Calculated properties

Compound	System	Functional	Remark	Isotropic ¹¹¹Cd hyperfine coupling a [MHz]	Axial ¹¹¹Cd hyperfine coupling b (A∥ = a + 2b) [MHz]
hexagonal gallium nitride	B-for-Ga substitution adjacent to a Cd-for-Ga substitution (B_Ga–Cd_Ga), charge 0, spin 1/2, about C1 symmetry, nucleus: Cd with 4 N at 2.14 to 2.35 Å, part of the defect, 2.35 Å from the atom with the most spin	PBEsol on HSE06 geometries	the isotropic part lacks core polarization	166	-27.0
4H-silicon carbide	Cd-for-Si substitution (Cd_Si), 4H polytype, charge +1, spin 3/2, on the hexagonal site of Si, about C3v symmetry, nucleus: Cd with 4 C at 2.17 to 2.18 Å, part of the defect, 2.17 Å from the atom with the most spin	r2SCAN on HSE06 geometries	the isotropic part lacks core polarization	312	-0.10
zinc-blende gallium phosphide	Cd-for-Ga substitution adjacent to a Zn-for-Ga substitution (Cd_Ga–Zn_Ga), charge -1, spin 1/2, about Cs symmetry, nucleus: Cd with 4 P at 2.48 to 2.55 Å, part of the defect, 2.55 Å from the atom with the most spin	r2SCAN on HSE06 geometries	the isotropic part lacks core polarization	101	-28.1